DFT results

Crystal & Symmetry & Functional & Result & experiment \\
\hline
As2OS2 & P4/nmm, tetragonal & r²SCAN+D3(BJ) & mass density 4.598 g/cc; average nearest-neighbour interatomic distance 2.246 Å; cell length a 3.574 Å; unit-cell parameter c 13.00 Å; mean first-shell distance at the As site 2.322 Å & - \\
Ti6Ga2BC & C2/m & r2SCAN meta-GGA & mass density 5.177 g/cc; average nearest-neighbour interatomic distance 2.252 Å; cell length a 10.66 Å; lattice parameter b 3.175 Å; unit-cell parameter c 8.517 Å; β (conventional cell) 90.17 deg & - \\
In4NP3 & Amm2, orthorhombic & r2SCAN meta-GGA & mass density 5.118 g/cc; average nearest-neighbour interatomic distance 2.370 Å; cell length a 4.011 Å; lattice parameter b 8.062 Å; unit-cell parameter c 11.36 Å; mean first-shell distance at the In site 2.425 Å & - \\
CaPdAuGa & R3m, rhombohedral & r2SCAN meta-GGA & mass density 8.249 g/cc; average nearest-neighbour interatomic distance 2.703 Å; cell length a 4.425 Å; unit-cell parameter c 14.71 Å; mean Au-site bond distance (CN = 10) 2.894 Å & - \\
Na2VI3F & Immm, orthorhombic & HSE06 hybrid DFT & mass density 4.069 g/cc; average nearest-neighbour interatomic distance 2.734 Å; cell length a 4.127 Å; lattice parameter b 5.654 Å; unit-cell parameter c 17.37 Å; mean Na-site bond distance (CN = 7) 3.410 Å & - \\
KAgF2 & P63/mmc & r2SCAN meta-GGA & mass density 4.681 g/cc; average nearest-neighbour interatomic distance 2.524 Å; cell length a 3.521 Å; unit-cell parameter c 12.22 Å; mean K-site bond distance (CN = 6) 2.583 Å & - \\
Zn2AlBiO6 & R3, rhombohedral & r2SCAN meta-GGA & mass density 7.096 g/cc; average nearest-neighbour interatomic distance 1.960 Å; cell length a 5.187 Å; unit-cell parameter c 13.94 Å; mean Zn-site bond distance (CN = 6) 2.151 Å & - \\
WHfTiO6 & P1, triclinic & DFT (PBEsol) & mass density 4.426 g/cc; average nearest-neighbour interatomic distance 1.840 Å; cell length a 5.291 Å; lattice parameter b 5.662 Å; unit-cell parameter c 6.899 Å; average distance between Ti and its 4 nearest neighbours 1.816 Å & - \\
Al3AsSb2 & Imm2, orthorhombic & r2SCAN meta-GGA & mass density 4.076 g/cc; average nearest-neighbour interatomic distance 2.538 Å; cell length a 4.252 Å; lattice parameter b 12.75 Å; unit-cell parameter c 6.003 Å; mean Al-site bond distance (CN = 4) 2.604 Å & - \\
LiYSe2 & I4_1/amd, tetragonal & HSE06 hybrid DFT & mass density 4.543 g/cc; average nearest-neighbour interatomic distance 2.831 Å; cell length a 5.661 Å; unit-cell parameter c 11.58 Å; mean Se-site bond distance (CN = 6) 2.852 Å & - \\
CsKTl2O2 & Cm, monoclinic & HSE06 hybrid DFT & mass density 6.238 g/cc; average nearest-neighbour interatomic distance 2.489 Å; cell length a 14.07 Å; lattice parameter b 3.735 Å; unit-cell parameter c 6.459 Å; β (conventional cell) 106.1 deg & - \\
In4AlBi5 & I-4, tetragonal & r2SCAN meta-GGA & mass density 6.839 g/cc; average nearest-neighbour interatomic distance 2.842 Å; cell length a 10.55 Å; unit-cell parameter c 6.677 Å; average distance between Bi and its 4 nearest neighbours 2.892 Å & - \\
ZnHgO2 & R-3m & DFT (PBEsol) & mass density 9.276 g/cc; cell length a 3.199 Å; unit-cell parameter c 18.06 Å; mean Zn-site bond distance (CN = 6) 2.114 Å & - \\
BaPbO3 & R3m, rhombohedral & DFT (PBEsol) & mass density 8.287 g/cc; average nearest-neighbour interatomic distance 2.314 Å; cell length a 6.060 Å; unit-cell parameter c 7.420 Å; mean Pb-site bond distance (CN = 6) 2.142 Å & BaPbO3 (perovskite type): density 8.352 g/cm³ (X-ray cell volume) \\
MoCo4 & I4/m, tetragonal & r2SCAN meta-GGA & mass density 9.487 g/cc; average nearest-neighbour interatomic distance 2.481 Å; cell length a 5.695 Å; unit-cell parameter c 3.581 Å; mean Co-site bond distance (CN = 14) 2.687 Å & - \\
CaLa3Pd2Zn4 & C2, monoclinic & DFT (PBEsol) & mass density 7.072 g/cc; average nearest-neighbour interatomic distance 2.743 Å; cell length a 6.799 Å; lattice parameter b 9.477 Å; unit-cell parameter c 6.803 Å; β (conventional cell) 93.96 deg & - \\